Computed values

[HSE06 hybrid DFT] TaW2TiSi4 (space group Pmm2) (remark: doubtful): average DOS within approximately ±0.2 eV of the Fermi level = 0.265 states/eV per atom
[GGA-PBEsol] Ni5Co (space group Cmmm): average DOS within approximately ±0.2 eV of the Fermi level = 1.378 states/eV per atom, spin polarisation in the vicinity of the Fermi level = -77.13 %, largest local magnetic moment (spin contribution) = 1.715 μ_B, MAE per atom (> 0 for easy axis) = 0.002 meV/atom, magnetocrystalline anisotropy energy per unit volume (positive values favor an easy axis) = 0.033 MJ/m³, M_orb for the most magnetic atomic species = 0.083 μ_B
[GGA-PBEsol] SnCu2S3 (space group P-3m1), lattice parameters set to Cd2SnS3 values: average DOS within approximately ±0.2 eV of the Fermi level = 0.221 states/eV per atom, elastic stiffness coefficient c11 = 89.59 GPa, elastic stiffness coefficient c12 = 12.47 GPa, elastic stiffness coefficient c13 = -9.35 GPa, elastic stiffness coefficient c33 = -1.02 GPa, elastic stiffness coefficient c44 = 0.65 GPa
[GGA-PBEsol] GaIn2Mg3Ba3 (space group P-62m), +3% isotropic strain within the (11-20) plane: average DOS within approximately ±0.2 eV of the Fermi level = 0.854 states/eV per atom, mean in-plane stress (negative in compression) = 1.333 GPa